Simulation summary

| Compound | Symmetry | Case | Functional | Result |
|---|---|---|---|---|
| CaPd2AsP3 | Imm2 | +1.2% biaxial strain in the (001) plane | HSE06 | elastic strain energy 3.116 meV atom⁻¹; mean in-plane stress (negative in compression) 2.174 GPa |
| Ta5V | Cmmm | +2.25% biaxial strain parallel to (010), zero out-of-plane strain | SevenNet-l3i5 (machine-learned potential) | elastic strain energy 21.99 meV atom⁻¹; mean in-plane stress (negative in compression) 8.476 GPa |
| strontium carbonate (SrCO3) | R3m | +2% strain along the [1-100] axis, no transverse cell relaxation | r2SCAN | elastic strain energy 2.376 meV atom⁻¹; longitudinal stress in uniaxial tension (+) or compression (−) 2.881 GPa |
| Pt7Ni | Fm-3m | (001) in-plane biaxial strain of -1% | MACE-MPA-0 (machine-learned potential) | elastic strain energy 2.183 meV atom⁻¹; mean in-plane stress (negative in compression) -2.373 GPa |